{"compound": "InAl4P3As2", "space_group": "Cm", "method": "DFT (PBE)", "energy of formation [eV per atom]": -0.5}
{"compound": "MgSn5O6", "space_group": "Pm, monoclinic", "method": "MACE-MPA-0+D3(BJ) (machine-learned potential)", "energy of formation [eV per atom]": -1.6}
{"compound": "Ti2IrNiSi2", "space_group": "P21/m, monoclinic", "method": "MACE-MPA-0 (machine-learned potential)", "energy of formation [eV per atom]": -0.9}
{"compound": "Na4Mg2SeS3", "space_group": "Fmm2, orthorhombic", "method": "MACE-MPA-0 (machine-learned potential)", "energy of formation [eV per atom]": -1.1}
{"compound": "thortveitite-type Cd2V2O7", "method": "DFT-LDA", "energy of formation [eV per atom]": -2.2}
{"compound": "Sr2ZrSnO6", "space_group": "P4/mbm, tetragonal", "method": "SCAN", "remark": "doubtful: it includes the strain energy of another functional's geometry", "energy of formation [eV per atom]": -3.1}
{"compound": "FeNiB2", "space_group": "Pmn21, orthorhombic", "method": "DFT-LDA", "energy of formation [eV per atom]": -0.5}
{"compound": "Si2GeO6", "space_group": "C2", "method": "DFT (PBEsol)", "energy of formation [eV per atom]": -2.5}
{"compound": "Sc2ZnGeO6", "space_group": "R3, rhombohedral", "method": "revPBE", "remark": "doubtful: it includes the strain energy of another functional's geometry", "energy of formation [eV per atom]": -2.4}
{"compound": "Hf2TiS6", "space_group": "C2/m, monoclinic", "system": "isolated sheet, 1 layer", "method": "DFT (PBEsol)", "remark": "doubtful: it includes the strain energy of another functional's geometry", "energy of formation [eV per atom]": -1.6}
{"compound": "MgZnCdO3", "space_group": "Cm, monoclinic", "method": "DFT (PBEsol)", "energy of formation [eV per atom]": -1.7}
{"compound": "In3GaSc2N6", "space_group": "Cm, monoclinic", "method": "AM05", "energy of formation [eV per atom]": -0.7}
{"compound": "YAlO3", "space_group": "R-3c, rhombohedral", "method": "r2SCAN meta-GGA", "energy of formation [eV per atom]": -3.6, "experimental value": "YAlO3 (perovskite, Pnma): formation enthalpy = -1813.4 kJ/mol (298 K)"}
{"compound": "TiSn3S4Te3Se", "space_group": "Cm, monoclinic", "method": "r2SCAN meta-GGA", "energy of formation [eV per atom]": -0.5}
{"compound": "LuTlAsCl", "space_group": "R3m, rhombohedral", "system": "isolated sheet, 1 layer", "method": "SevenNet-0+D3(BJ) (machine-learned potential)", "energy of formation [eV per atom]": -1.2}
{"compound": "In3Ga3Se5Te", "space_group": "Cm, monoclinic", "system": "isolated sheet, 1 layer", "method": "PBE+D3(BJ)", "energy of formation [eV per atom]": -0.4}